| Crystal | Space group | Case | Theory | Distance between Sn and its nearest neighbor S in the +1 charge state [Å] | Δr(Sn) from the lattice site, q = +1 [Å] |
|---|---|---|---|---|---|
| stibnite Sb2S3 | Pnma | Sn on Sb's site, on the 4c site with 5 S neighbours at a mean 2.70 Å | r2SCAN+rVV10 | 2.41 | 0.53 |